{"formula": "elemental silicon (Si)", "case": "Au_Si-Sn_Si associate, charge 0, spin 1/2, about Cs symmetry", "xc": "PBEsol on HSE06 geometries", "net spin on all the Au atoms [electrons]": 0.14, "net spin on all the Si atoms [electrons]": 0.84, "net spin on all the Sn atoms [electrons]": 0.01}